DFT results

We ran r²SCAN on Ga₆Al₃As₅TeSb₃ (space group P31m, no. 157) (intermediate pair) and found that its cell parameter a is 7.249 Å, its c lattice constant is 20.44 Å and its shortest Te–Te distance is 6.537 Å.
We ran r²SCAN on TaAuAg (space group P4/nmm) and found that its cell parameter a is 2.856 Å, its c lattice constant is 12.83 Å, its volumetric mass density is 15.42 g/cc, its average nearest-neighbour interatomic distance is 2.856 Å and its minimum distance between any two atoms is 2.856 Å.